At the the study of doping limits (r²SCAN, against HSE06's band edges) level, copper gallium selenide (CuGa5Se8) [C2, monoclinic] shows a p-type doping limit above the valence-band top of 0.19 eV and a n-type doping limit below the conduction-band bottom of 0.347 eV.
At the the study of doping limits (r²SCAN+rVV10, against HSE06's band edges) level, MgB2C2 [Cmce, orthorhombic] shows a p-type doping limit above the valence-band top of 0.49 eV and a n-type doping limit below the conduction-band bottom of -0.38 eV.
According to the study of doping limits (r²SCAN+rVV10, against HSE06's band edges), MgAl2GeN4 [Pmn21] has a p-type doping limit above the valence-band top of 1.80 eV, a n-type doping limit below the conduction-band bottom of 1.88 eV and a lower doping limit of 1.80 eV.
At the the study of doping limits (r²SCAN, against HSE06's band edges) level, BaGeO3 [P212121] shows a p-type doping limit above the valence-band top of 1.29 eV.
At the the study of doping limits (r²SCAN+rVV10, against HSE06's band edges) level, BiCuTe2 [P3m1] shows a p-type doping limit above the valence-band top of -0.15 eV and a n-type doping limit below the conduction-band bottom of 0.85 eV.
At the the study of doping limits (r²SCAN, against HSE06's band edges) level, Ag2ZnSnTe4 [I-4] shows a p-type doping limit above the valence-band top of -0.10 eV and a n-type doping limit below the conduction-band bottom of 0.15 eV.
According to the study of doping limits (r²SCAN, against HSE06's band edges), silver palladium selenide (AgPd2Se3) [P-3m1, trigonal] has a p-type doping limit above the valence-band top of 0.21 eV.
At the the study of doping limits (r²SCAN+rVV10, against HSE06's band edges) level, cadmium beryllium telluride (Cd3BeTe4) [I-42m, tetragonal] shows a p-type doping limit above the valence-band top of -0.44 eV, a n-type doping limit below the conduction-band bottom of 0.31 eV and a higher doping limit of 0.31 eV.